{"formula": "S at the asymmetric 35.4° grain boundary (1 -4 1)/(-11 -4 5) (Σ27) in L12 Al3Sc", "case": "minimum-energy arrangement found, solute density 1.88 atoms nm⁻²", "xc": "RPBE", "remark": "not checked against measurements; the solute changed the boundary's structure; counted from an added atom in the bulk, though it's lower there on a host's site; a lower structure may exist", "segregation energy from an interstitial site in bulk Al3Sc (negative if bound) (mean per solute atom) [eV]": -3.41}